DFT results

Task: estimate the optB88-vdW result for hexagonal TaRuN2 (P-6).
Answer: density of states within about 0.4 eV of the Fermi energy 0.691 states/eV per atom

Task: estimate the GGA-PBE result for MnTe2 (Pa-3) (remark: doubtful).
Answer: density of states within about 0.4 eV of the Fermi energy 0.718 states/eV per atom

Q: What does GGA-PBE give for monoclinic InCuO (C2/m)?
A: The density of states within about 0.4 eV of the Fermi energy is 0.197 states/eV per atom.

Task: estimate the GGA-PBEsol result for CoNi3Ge2Si2 (Pmm2) (-3.6% uniaxial strain along [010]).
Answer: density of states within about 0.4 eV of the Fermi energy 0.386 states/eV per atom, energy relative to the unstrained structure 0.578 meV atom⁻¹ and σ_uniaxial (tensile > 0) -0.057 GPa